the gas-phase silylation Cu(dmap)2 + SiHCl3 → Cu(SiCl3)(dmap) + Hdmap, Hdmap: 1-dimethylamino-2-propanol, dmap: 1-dimethylamino-2-propoxide
functional: ωB97X-D3(BJ)
Cu-O distance (reacting bond in the first reactant): 1.88 Å
Cu-O Mayer bond order (reacting bond in the first reactant): 1.17
Hirshfeld charge on the Cu in the first reactant: 0.57 e
H-Si distance (reacting bond in the second reactant): 1.47 Å
H-Si Mayer bond order (reacting bond in the second reactant): 0.94

gas-phase ligand exchange Cu(hfac)(vtms) + BH3 → CuH(vtms) + BH2OC(CF3)(CHC(CF3)(O)), hfac: hexafluoroacetylacetonate, vtms: vinyltrimethylsilane, SiC5H12
functional: ωB97X-D3(BJ)
Cu-O distance (reacting bond in the first reactant): 1.97 Å
Cu-O Mayer bond order (reacting bond in the first reactant): 0.84
Hirshfeld charge on the Cu in the first reactant: 0.46 e
B-H distance (reacting bond in the second reactant): 1.20 Å
B-H Mayer bond order (reacting bond in the second reactant): 0.98
Hirshfeld charge on the B in the second reactant: 0.18 e

the transition state of the gas-phase silylation Cu(P(CH3)3)(acac) + Si2H6 → Cu(P(CH3)3)(SiH3) + SiH3OC(CH3)(CHC(CH3)(O)), singlet path; acac: acetylacetonate
functional: ωB97X-D3(BJ)
Cu-O distance (breaking bond): 2.13 Å
Cu-O Mayer bond order (breaking bond): 0.35
Si-Si distance (breaking bond): 2.81 Å
Si-Si Mayer bond order (breaking bond): 0.36
Cu-Si distance (forming bond): 2.33 Å
Cu-Si Mayer bond order (forming bond): 0.72